{"formula": "substrate-free HfO2 film with a thickness of 8 cation layers, cut parallel to the (101) plane of the polar Pca21 crystal", "case": "polar axis c, with 1 × (O added as a peroxide) on each face per 36 Å² cell", "xc": "HSE06 on r2SCAN+rVV10 geometries", "remark": "this method missed its lab check; it may have no barrier to the lower form; only metastable; the k-mesh can miss a band edge", "bulk-based ionization potential (IP) of the positive polar face [eV]": 7.60, "bulk-referenced ionization potential of the negatively polarized surface [eV]": 9.90}
{"formula": "vacuum-separated ZrO2 (100) slab containing 6 cation planes and constructed from the cubic structure (space group Fm-3m)", "case": "bare, held to its symmetry", "xc": "one-shot HSE06 on r2SCAN+rVV10 orbitals and geometries", "remark": "this method missed its lab check; keeps its phase only while its symmetry is held; the k-mesh can miss a band edge", "ionisation energy I from bulk E_v (mean of top and bottom faces) [eV]": 8.58}
{"formula": "slab model of the tetragonal Hf0.5Zr0.5O2 (112) surface (P42/nmc, free-standing, 8 cation layers)", "case": "indexed on a 3.6 × 3.6 × 5.2 Å cell, Hf and Zr in alternate planes, at -1.5% biaxial strain, bare", "xc": "r2SCAN+rVV10", "remark": "the same calculation in HSE06 missed its lab check; the k-mesh can miss a band edge", "ionization energy from the bulk VBM at the surface with the higher vacuum level [eV]": 7.25, "IP (bulk VBM, lower-vacuum-level side) [eV]": 7.20}